Compound & System & Functional & Remark & Quadrupole coupling C_Q of ⁶⁷Zn [MHz] \\
\hline
amorphous InGaZnO4 (cooled at 270 K/ps) & Zn atom (bonded to 4 O at 1.93 to 1.97 Å), defect-free, quenched sample 1 & r2SCAN with semicore states & such values missed their lab check; a learned potential made the glass & 16.9 \\